Computed values

Within ωB97M-V without VV10//ωB97X-D3(BJ), gaseous Si(NMe2)(OH) (name: (dimethylamido)(hydroxo)silicon) is found to have a dipole moment of 0.54 D.

MoO2(C2H5)F* dissociation to MoO2(C2H4)F* + H* at the (110) surface of molybdenum was studied in optB88-vdW//rev-vdW-DF2 (remark: this method puts whole depositions too far uphill), where its ΔE of reaction with adsorbates at infinite separation equals -0.71 eV.

Within B2GP-PLYP-D3(BJ)//ωB97X-D3(BJ), the electron-induced dipolar dissociation of gaseous C2F5CH2OH into H⁻ and rearranged CF3CF2CH2O⁺ (parent molecule: 2,2,3,3,3-pentafluoro-1-propanol) (remark: not checked against measurements) is found to have a 0 K thermochemical limit for the reaction of 11.70 eV.

An O atom (bonded to 4 Zn; 2.76 Å from the defect) at an O vacancy holding two H (charge +2; as one H on metal and a hydroxyl; the missing O was bonded to 1 In and 3 Zn; nearest metals Zn at 1.8 Å, In at 2.0 Å, Zn at 2.4 Å, Zn at 2.4 Å and In at 3.6 Å) in amorphous In-Ga-Zn oxide (In:Ga:Zn = 5:1:6) was studied in r2SCAN (remark: not checked against measurements; a learned potential made the glass; includes a lasting rearrangement of the glass; without the cell's charged background, about 0.2 eV higher per unit of positive charge; with the core hole its sign may differ), where its O 1s binding energy shift in the initial-state approximation, relative to the O mean in the pristine film equals 0.13 eV and its O 1s BE shift (initial state only, same atom, defective minus pristine) equals -0.09 eV.

Within DD-PBE0 on HSE06 geometries, Al on N's site in wurtzite AlN [P63mc] (charge +3, spin 1/2, about C1 symmetry, nucleus: Al with 3 N at 1.83 to 1.87 Å and 1 Al at 2.54 Å, 2.54 Å from the atom with the most spin) (remark: this charge is never the stable one) is found to have a ²⁷Al quadrupolar coupling constant of 14.4 MHz and a net spin within the atom's Voronoi cell of 0.104 electrons.

gaseous Ag(C2H4) (name: (ethylene)silver) was studied in binary-encounter-Bethe (BEB) theory on Hartree-Fock orbitals with an ωB97M-V threshold (remark: not checked against measurements; Hartree-Fock's electronic state may differ from DFT's), where its electron-impact total ionization cross section (TICS) at 50 eV equals 10.1 Å², its electron-impact total ionization cross section (TICS) at 70 eV equals 10.6 Å², its electron-impact total ionization cross section (TICS) at 100 eV equals 10.3 Å², its electron-impact total ionization cross section (TICS) at 200 eV equals 8.33 Å², its electron-impact total ionization cross section (TICS) at 500 eV equals 5.05 Å² and its electron-impact total ionization cross section (TICS) at 1000 eV equals 3.11 Å².

Within B3LYP-D4/C-PCM, the second transition state in the aqueous cleavage of the Si-N bond of Si(OH)3-NH2 (a cluster model of silicon nitride) by acid hydrolysis with H3O⁺ (2 further explicit waters, etchant at 1 mol/L, associative path; at this point: Si-N breaks and 4 H transfers) is found to have a Si-N bond distance (bond to the leaving group) of 2.694 Å and an imaginary-mode frequency ν_i (magnitude) of 113 cm⁻¹.

A free-standing 1.07 nm thick (001) film of TiSi2 [Fddd] (with a the shortest axis and c the longest, 5 atomic layers, with 5.1 F atoms/nm² adsorbed in an ordered layer on the top face, 300 K, current along [100]) was studied in r2SCAN (remark: not checked against measurements), where its ballistic Landauer conductance per unit width at μ − E_F = -0.2 eV equals 6.72 G₀/nm, its ballistic Landauer conductance per unit width at μ − E_F = -0.1 eV equals 5.69 G₀/nm, its ballistic Landauer conductance per unit width at μ − E_F = +0.1 eV equals 5.63 G₀/nm and its ballistic Landauer conductance per unit width at μ − E_F = +0.2 eV equals 6.65 G₀/nm.

CCHCH(O)CHCHC* dissociation to CCHCHC(O)CHC* + H* at the (10-15) surface of ruthenium was studied in rev-vdW-DF2, where its C-H separation at the saddle point for the dissociating bond equals 1.47 Å, its absolute value of the transition-state imaginary frequency, frozen slab equals 667 cm⁻¹, its net QTAIM charge on the adsorbate in the transition state equals -1.42 e and its ZPE correction to the forward barrier equals -0.17 eV.

The reaction ethanedithiol → S* + C2H4* + S* + H* + H* (in which further bonds part too; ethanedithiol = 1,2-ethanedithiol) on bare tungsten(110) (simulation cell cross-section 1.13 nm²) was studied in r2SCAN+rVV10 (remark: this method missed its lab check on barriers; other bonds change too; the saddle covers only part of the step; the saddle may be that of another motion), where its reaction barrier from the adsorbed state equals 0.34 eV and its E_TS relative to the separated reactants equals -2.81 eV.

interstitial O at the Al3Sc(111)/Ti(0001) coincidence interface (lowest-energy interstitial configuration, solute areal density 1/(0.87 nm²), 1-to-4 surface-cell match at 0° rotation, Ti strained -1.6% and -1.6% to fit) was studied in r2SCAN (remark: not checked against measurements; an idealized interface, with no sites tried inside the Ti), where its energy of the segregated solute minus that of the solute at an interstitial site in bulk Al3Sc equals -1.56 eV.

The reaction Ru(tmm)(CO)3 → Ru(tmm)(CO)2* + CO (Ru(tmm)(CO)3 = tricarbonyl(trimethylenemethane)ruthenium) on a-InGaZnO4 (6.9 OH/nm²) (simulation cell cross-section 1.16 nm²) was studied in HSE06-D3(BJ)//r2SCAN+rVV10 (remark: not checked against measurements; one patch of a glass that a learned potential made; the slab has a lower form), where its ΔE_r for forming the adsorbed products from the non-interacting reactants equals 0.26 eV, its net reaction energy with reactants and products at infinite separation equals 0.39 eV and its energy required to desorb the gaseous product equals 0.13 eV.